Simulation summary

With DD-PBE0 on HSE06 geometries, we obtain for Ni on Zr's site in monoclinic ZrO2 [P21/c] (charge +2, spin 1, about C1 symmetry, nucleus: Zr with 7 O at 2.03 to 2.38 Å, 2.38 Å from the atom with the most spin) (remark: hardly checked against measurements for such a metal; a lower, rearranged state exists; the isotropic part lacks core polarization) an axial ⁹¹Zr hyperfine coupling b (A∥ = a + 2b) of -0.43 MHz.